CaB2HfO6 (space group R-3c), -2.4% (0001) biaxial strain; DFT-r2SCAN; mean atomic volume 11.1 Å3/atom
In2SSe2 (space group Imm2); PBEsol+D3; mean atomic volume 26.5 Å3/atom
ordered Ta4Al0.5Ga0.5Ge (space group P422); PET-OMat-S (machine-learned potential); mean atomic volume 17.1 Å3/atom
OsThH6 (space group R-3m), external pressure of 2 GPa; DFT-PBEsol; mean atomic volume 8.2 Å3/atom